First-principles data

formula & symmetry & theory & result \\
\hline
Hf₁₂C₈As₅(0001) surface & P6̄m2, no. 187 & DFT-r2SCAN & workfunction 5.72 eV \\
Pt₉Al(021̄) surface & P1̄, no. 2 & DFT-r2SCAN & workfunction 5.55 eV \\
Ti₉Hg₂C₆F₄ & P3̄1m, no. 162 & DFT-PBEsol & total magnetic moment per atom 0.00 μB/atom \\
Cs3NaPt2Te6 & C2/m & r2SCAN+rVV10 & incompressibility 33 GPa \\